First-principles data

[r²SCAN+rVV10] Y5SbTe4 in I4/m: density = 6.15 g/cm^3, E_hull (compound itself excluded from the hull) = 15 meV/atom, energy of cohesion = 5.00 eV per atom, density of states at the Fermi energy = 0.54 per eV per atom
[r²SCANh] barium divanadate (Ba₂V₂O₇) in P1̄ (remark: without LO-TO splitting): highest phonon wavenumber at q = 0 (without LO–TO splitting) = 955 1/cm